Calculations on the reaction HfCp(NMe2)3 → C11H22HfN3* + H* (by C-H scission; HfCp(NMe2)3 = (cyclopentadienyl)tris(dimethylamido)hafnium) at a full inhibitor layer of 1,2,4-triazole (bound by triazole → C2H3N3*; 3.8 per nm²), less one molecule per cell, on bare Ru(0001) (1.57 nm² cell) with r²SCAN+rVV10 yield a Bader charge of the reacting Ru atom at the transition state of 0.09 e, a Bader charge of the reacting C atom at the transition state of 0.25 e and a Bader charge of the reacting H atom at the transition state of -0.09 e.